First-principles data

Q: What does DFT-PBEsol give for perovskite-phase SrHfO3 with C occupying 1 of the Hf sites in 8 formula units (at zero stress, P1 phase, pseudocubic a ≤ b ≤ c) (remark: not checked against measurements; includes local shifts around the defects)?
A: The mean Hf polar displacement along the a axis is 0.034 Å, the polar displacement parallel to b averaged over hafnium sites is 0.027 Å, the avg. Hf polar shift ∥ c is 0.052 Å and the formal-charge ionic polarization is 23.9 μC/cm².

Task: estimate the r2SCAN molecular dynamics result for the recoil ejection of SiCl from the surface of Si0.5Ge0.5(100)-(2×1), with one Cl on each dimer atom (kick along the outward normal to the group SiCl as a whole, which has 2 Si-Si and 1 Si-Ge bonds to the surface and whose Si lies 2.10 Å below the highest atom, 1.22 nm² cell at 0 K, one trajectory after a recoil of 8.721 eV).
Answer: potential energy change at 120.33 fs 6.49 eV and potential energy change at 151.7 fs 6.41 eV

Q: What does DFT-HSE06 give for the zirconium interstitial in c-BAs (in the energetically most favorable arrangement on its migration route) (remark: not checked against measurements)?
A: The relaxation volume ΔV_rel of the 0 charge state is 28.6 Å³.

Task: estimate the PBEsol ΔSCF on r2SCAN geometries result for a scandium–fluorine defect pair (Sc_Si–F_i) in 4H-SiC (4H polytype, charge 0, on the C site with 4 Si at 1.89 Å and the Si site with 4 C at 1.88 to 1.89 Å, atom: Sc with 1 F at 1.87 Å, 4 C at 2.08 to 2.20 Å and 3 Si at 2.58 to 2.59 Å, part of the defect) (remark: such values missed their lab check, which had only other elements).
Answer: Sc 2p core-level shift with respect to Sc_Si in the -1 charge state 0.03 eV

Task: estimate the r2SCAN + harmonic transition-state theory result for a regular As-As bond near the interface of Al2O3 on As-terminated GaAs(001) (1.0 Å into the GaAs from interface 1, the upper As-terminated (001) face of GaAs against Al2O3, total charge +1, reaction: among the atoms of As-H-As, a step that breaks As-As and As-H and forms As-As and As-H) (remark: one path at one site in one model; a more direct path may be much lower; only H's modes are counted, with one too many at the saddle; no tunnelling; not checked against measurements).
Answer: hydrogen/deuterium rate ratio of the forward reaction at 125 °C 1.2, hydrogen/deuterium rate ratio of the forward reaction at 400 °C 1.1, hydrogen/deuterium rate ratio of the back reaction at 125 °C 1.1 and hydrogen/deuterium rate ratio of the back reaction at 400 °C 1.1

Task: estimate the LAK on r2SCAN geometries result for an O atom (bonded to 1 Ga and 2 Zn; 3.40 Å from the defect) at interstitial H (charge +1; as a hydroxyl; nearest metals Ga at 2.5 Å, Zn at 2.5 Å, Zn at 2.8 Å, Ga at 3.0 Å and Zn at 3.3 Å) in amorphous ternary oxide containing gallium and zinc in a mole ratio of 1 to 2 (remark: such values missed their lab check; a learned potential made the glass; includes a lasting rearrangement of the glass).
Answer: ¹⁷O quadrupole coupling constant (C_Q) 4.80 MHz

Q: What does DFT-r2SCAN give for a Ga atom (bonded to 5 O; to 4 O without the defect; 3.81 Å from the defect) at interstitial H (charge +1; as a hydroxyl; nearest metals Ga at 2.5 Å, Ga at 2.6 Å, Ga at 2.8 Å, Ga at 2.9 Å and In at 3.1 Å) in amorphous ternary oxide containing indium and gallium in a mole ratio of 1 to 2 (remark: such values missed their lab check; a learned potential made the glass; includes a lasting rearrangement of the glass)?
A: The NQCC C_Q for Ga-71 is -17.0 MHz and the electric-field-gradient (EFG) asymmetry η is 0.87.

Q: What does DFT-r2SCAN give for Fe on Mg's site in MgZnO2 (Pmc21) (an ordered alloy)?
A: The QTAIM charge of the Fe atom with the defect in the +1 charge state is 1.75 e and the QTAIM charge of the Fe atom with the defect in the 0 charge state is 1.34 e.

Task: estimate the TASK on r2SCAN geometries result for In-site-doped In2O3 (Ia-3) with [Re]/([Re] + [In]) = 3.12% (9.5×10²⁰ cm⁻³) (ordered array of neutral impurities, 6 nearest-neighbor O, pure host's r2SCAN lattice, local symmetry -3, spin-orbit coupling neglected) (remark: not checked against measurements).
Answer: penetration of the Fermi level into the rigid conduction band of the undoped host filled with as many electrons 1.110 eV and D(EF) for rigid bands of the pure host at matched electron density 1.6e+21 per eV per cm³

Task: estimate the r2SCAN+rVV10 result for the band of the symmetric C-H stretch of CH3 bonded to C (the lower in wavenumber of 2 such; one mode per cell) at the reacting site after the step ZnEt2 → ZnEt* + Et* on clean (111) surface of iridium (1.0 nm² per periodic cell) (remark: not checked against measurements; noisy force constants; the product may have lower forms).
Answer: out-of-plane IR intensity per cell 0.0 km/mol

Task: estimate the r2SCAN on HSE06 geometries result for a silver–gallium defect pair (Ag_Zn–Ga_Zn) in wurtzite ZnO (P6_3mc, hexagonal) (charge +1, spin 1/2, about C1 symmetry, nucleus: O with 3 Zn at 1.97 to 1.99 Å and 1 Ag at 2.15 Å, 2.15 Å from the atom with the most spin).
Answer: nuclear quadrupole coupling constant of ¹⁷O -3.04 MHz and local spin population from Voronoi analysis 0.197 electrons

Task: estimate the DD-r2SCAN result for a nitrogen–lithium defect pair (N_O–Li_i) in α-quartz SiO2 (P3_221, trigonal) (spin state with total moment 1 μB for defect charge -1 and 0 μB for defect charge -2, metastable form of the defect at charge -1) (remark: one charge is never the lowest (negative U); the pair isn't bound at some charges; one vibration describes it poorly; such barriers missed their lab check, and real ones can be far lower).
Answer: classical activation energy for electron capture at charge -1, from the CC diagram 0.67 eV and nonradiative electron capture barrier in the Marcus approximation, charge state -1 before capture 0.05 eV